Simulation summary

Compound  System  Functional  d$_{avg}$(Al–C) [Å]  Shortest intermolecular hydrogen–hydrogen contact distance [Å]  Closest intermolecular C···H contact [Å]  Shortest intermolecular carbon–carbon contact distance [Å]
solid Al3(C5Me5)3H6  molecular crystal, space group Pna21, 4 formula units per primitive cell  rev-vdW-DF2  2.280  2.11  2.69  3.48